Compound	Space group	System	Functional	Result
Be2Cd2ZnHgS6	Cm	+2.25% shear strain between [100] and [010]	GGA-PBEsol	strain energy per atom 0.560 meV/atom; σ_shear 0.396 GPa
niobium	Im-3m, #229	biaxially strained by -2% in the (001) plane	SevenNet-0 (machine-learned potential)	strain energy per atom 6.536 meV/atom; mean in-plane stress (negative in compression) -2.870 GPa